{"formula": "rhombohedral Al4NP3", "sg": "R3m", "case": "(11-20) surface plane, film thickness 5.5 Å", "xc": "MACE-MPA-0+D3(BJ) (machine-learned potential)", "surface energy σ [J m-2]": 0.98}
{"formula": "rhombohedral CoPtNi3", "sg": "R3m", "case": "(11-20) surface plane, film thickness 6.4 Å", "xc": "PET-OMat-S (machine-learned potential)", "surface energy σ [J m-2]": 2.26}
{"formula": "LiSeAsS", "sg": "Cm", "case": "(010) surface, 5.3 Å film", "xc": "r2SCAN", "surface energy σ [J m-2]": 0.14}
{"formula": "tetragonal Ti3VCo4", "sg": "P4/mmm", "case": "(110) surface plane, film thickness 10.4 Å", "xc": "SevenNet-0 (machine-learned potential)", "surface energy σ [J m-2]": 1.32}
{"formula": "hexagonal LaPdP", "sg": "P63/mmc", "case": "(11-20) surface plane, film thickness 4.2 Å", "xc": "SG4", "remark": "doubtful: it includes the strain energy of another functional's geometry", "surface energy σ [J m-2]": 1.35}
{"formula": "tetragonal FeIn2Se4 (iron indium selenide)", "sg": "I-42m", "case": "(101) surface plane, film thickness 5.1 Å", "xc": "PBEsol", "surface energy σ [J m-2]": 0.30}
{"formula": "tetragonal TiVSn", "sg": "I4/mmm", "case": "(001) surface plane, film thickness 21.4 Å", "xc": "LDA", "remark": "doubtful: it includes the strain energy of another functional's geometry", "surface energy σ [J m-2]": 1.00}
{"formula": "orthorhombic TiNi5", "sg": "Cmmm", "case": "(010) surface plane, film thickness 10.5 Å", "xc": "PBEsol", "surface energy σ [J m-2]": 2.42}